Task: estimate the PBEsol result for ordered CaAl₁.₅Ga₂.₅ (Amm2, no. 38) (+3% biaxial strain in the (010) plane).
Answer: calculated VBM–CBM gap 0.00 eV